{"compound": "(101)-oriented α-cristobalite SiO₂ with a single-silanol surface concentration of 4.9 × 10¹⁴ cm⁻²", "system": "C atom (in C4H10AlO3; bonded to 3 H and C; one of 2 alike) of the adsorbed product of the step O-AlEt2* + O3 → O-AlEt(OOOEt)* (earlier: AlEt3 monomer binds at O-H and loses Et as C2H6), adsorbed at a surface density of 0.61 × 10¹⁴ per cm²", "method": "r²SCAN ΔSCF on r²SCAN+rVV10 geometries", "remark": "its lab check passed, but had no case like this; the product may have lower forms", "core-level C 1s binding energy (from the vacuum level of the adsorbate-free surface, calibrated to one measured line) [eV]": 289.90}
{"compound": "fluorinated monoclinic HfO2(-111), with 18.3 F per nm²", "system": "C atom (bonded to H and 2 C; one of 3 alike) of intact adsorbed MgCp2, coverage 0.76 per nm²", "method": "PBEsol ΔSCF on r²SCAN+rVV10 geometries", "remark": "its lab check passed, but had no case like this; the surface is metastable, as it has a lower form; partly dissociated, with a bond stretched by over 18%; a bond of the surface opens; less sure, as electrons probably drifted into a level that the hole pulls down", "core-level C 1s binding energy (from the vacuum level of the adsorbate-free surface, calibrated to one measured line) [eV]": 290.98}
{"compound": "bare Cu(111)", "system": "C atom (bonded to 2 H and 2 C; one of 2 alike) of intact adsorbed (1,3-cyclohexadiene)(methylcyclopentadienyl)iridium, coverage 0.67 per nm²", "method": "PBEsol ΔSCF on r²SCAN+rVV10 geometries", "remark": "its lab check passed, but had no case like this; partly dissociated, with a bond stretched by over 18%; a charge-transfer final state, so the main line may lie higher", "core-level C 1s binding energy (from the Fermi level, calibrated to one measured line) [eV]": 285.10}
{"compound": "germanium (100) surface (2×1) whose dimers each carry one hydrogen atom and one OH group, with all the groups on the same side of the row", "system": "C atom (in C2H5; bonded to 2 H and C, and to Ge of the surface) of reacted ZnEt2 (split into C2H6OZn (with OH from the slab, on O) and C2H5 (on Ge)), adsorbed at a surface density of 0.78 × 10¹⁴ per cm²", "method": "r²SCAN ΔSCF on r²SCAN+rVV10 geometries", "remark": "its lab check passed, but had no case like this; other products may be lower", "core-level C 1s binding energy (from the vacuum level of the adsorbate-free surface, calibrated to one measured line) [eV]": 288.69}